At the r2SCAN level, interstitial O in amorphous InGaZnO4 (charge 0, as a peroxide ion, with O bonded to In at 2.16 Å, In at 2.40 Å, and O bonded to Ga at 1.86 Å, In at 2.24 Å) (remark: a learned potential made the glass; the holes would rather be in the valence band) shows an O–O bond length of 1.485 Å, a harmonic frequency of the defect's highest localized mode with the host clamped of 874 cm^-1 and an avg. Bader charge per atom of that O of -0.69 e.